Computed values

Calculations on a neutral missing In atom (next to 3 S) in In6S2Se3 (C2/m) (33-atom cell, from the pure elements) with MS0 (remark: doubtful: it includes the strain energy of another functional's geometry) yield a formation energy E_f of 0.3 eV.

With vdW-DF2, we obtain for neutral antisite Cu on the Ni sublattice in Cu3Ni (I4/mmm) (32-atom cell, Cu-rich) (remark: doubtful: it includes the strain energy of another functional's geometry) a formation energy E_f of 0.5 eV.

Calculations on Cl4FK2V (P4/mmm) with PBEsol+DMFT yield a largest paramagnetic-state d-shell local moment at long times of 2.011 Bohr magnetons and a maximum short-time (τ = 0) d-shell moment of 2.195 Bohr magnetons.

With DFT (PBEsol), we obtain for Nb5Ni2V (P-4m2) a mean density of states in a window of roughly ±0.4 eV centred on EF of 1.193 states/eV per atom, a VRH shear modulus G of 84.77 GPa, an aggregate Young's modulus Y (VRH) of 222.6 GPa, a maximum phonon frequency at Γ (simulation cell) of 286.1 cm^-1, an E_mix (ref. V3Ni and Nb3Ni, both Pm-3n) of 27.79 meV/atom and a ν_VRH of 0.313.

Calculations on C4Ta3Zr (I4/mmm) with r2SCAN+D3(BJ)-ATM+SOC yield a mean density of states in a window of roughly ±0.4 eV centred on EF of 0.288 states/eV per atom.

Calculations on Bi substituting for Sr in BaSr2Sc2O6 (I4/mmm) (1 in 6) with r2SCAN+D3(BJ) (remark: doubtful: it includes the strain energy of another functional's geometry) yield a ΔE_sub of 5.7 eV.

Calculations on In5IrZr (P4/mmm) with r2SCAN+SOC yield a mean density of states in a window of roughly ±0.4 eV centred on EF of 0.404 states/eV per atom.

With BEEF-vdW, we obtain for a neutral missing Mg atom (next to 1 As and 3 P) in AsCaMg2P (P3m1) (30-atom cell) (remark: doubtful) a cell spin magnetic moment of 0.331 Bohr magnetons and a maximum site-projected spin moment of 0.038 Bohr magnetons.

Calculations on As2Ga3P (010) (Cc) (17.8 Å film) with r2SCAN meta-GGA yield a calculated minimum direct band gap of 1.368 eV.

With HSE12+SOC, we obtain for a sheet of Pt2SSe2Te (P2_1) (4 layers) (remark: doubtful) a VBM depth below vacuum of 6.3 eV.

Calculations on InMgNiRh (110) (F-43m) (8.8 Å film) with vdW-DF3-opt1 (remark: doubtful: it includes the strain energy of another functional's geometry) yield a surface formation energy of 1.4 J/m^2.

Calculations on Al9TaTi2 (100) (C2/m) (20.5 Å film) with r2SCAN+SOC yield a mean density of states in a window of roughly ±0.2 eV centred on EF of 0.435 states/eV per atom.

Calculations on Te incorporated on the Ge sublattice in argutite (GeO2) (25% Te) with HSE06 hybrid DFT yield a cell length a of 4.577 angstrom, a length of lattice vector c of 3.020 angstrom, an average bond length at the dopant site (6 nearest neighbors) of 2.105 angstrom and a volume change per atom of 13.71 %.

Calculations on Cu incorporated on the Au sublattice in AuCNi3 (Pm-3m) (1 in 8) with DFT (PBEsol) (remark: doubtful) yield a cell spin magnetic moment of 0.000 Bohr magnetons.

With r2SCAN meta-GGA, we obtain for In substituting for Mn in K2MnCl4Br2 (I4/mmm) (1 in 4) a cell length a of 7.104 angstrom, a length of lattice vector c of 9.842 angstrom, an average bond length at the dopant site (6 nearest neighbors) of 2.564 angstrom and a volume change per atom of 1.890 %.

Calculations on Eu substituting for Ba in Ba2MgAu6Al (R-3m) (1 in 6) with PBEsol+U yield a mean density of states in a window of roughly ±0.4 eV centred on EF of 0.405 states/eV per atom, a degree of spin polarisation around EF of 0.72 %, a cell spin magnetic moment of 7.107 Bohr magnetons and a maximum site-projected spin moment of 6.757 Bohr magnetons.

Calculations on B5P2AsSb2 (Imm2) with DFT (PBEsol) yield a calculated minimum direct band gap of 0.419 eV.

Calculations on a neutral missing Y atom in Mg3Y (Pm-3m) (32-atom cell, Y-rich) with DFT (PBEsol) yield a formation energy E_f of 1.8 eV.

Calculations on A15 GeNb3 with DFT (PBEsol) yield a mean density of states in a window of roughly ±0.4 eV centred on EF of 1.108 states/eV per atom.

With PET-OMAD-S (machine-learned potential), we obtain for HfO8TiW2 (010) (Imm2) (10.2 Å film) a surface formation energy of 1.1 J/m^2.

Calculations on AlF4Na (110) (Cmcm) (10.6 Å film) with DFT (PBEsol) yield a VBM depth below vacuum of 8.1 eV.

Calculations on a neutral Rb vacancy (next to 1 Au and 5 Br) in Rb4AuBr3 (Cmmm) (32-atom cell, from the pure elements) with PET-OMat-S+D3(BJ) (machine-learned potential) yield a formation energy E_f of 2.7 eV.

Calculations on Cu2PdPt (110) (Fm-3m) (10.5 Å film) with DFT (PBEsol) yield a mean density of states in a window of roughly ±0.2 eV centred on EF of 1.310 states/eV per atom.

Calculations on AuHfIn (11-20) (P-6m2) (4.7 Å film) with r2SCAN+rVV10 (remark: doubtful) yield a mean density of states in a window of roughly ±0.2 eV centred on EF of 0.912 states/eV per atom.